Computed values

At the DFT (r2SCAN) level, Rb$_{2}$NaCo(CN)$_{6}$ in P2$_{1}$/c, No. 14 shows a hole effective mass at 4° from the normal to the ab plane of 14 m₀, an effective hole mass along a direction 4° from the a axis of 15 m₀ and a m*$_{h}$,b of 16 m₀.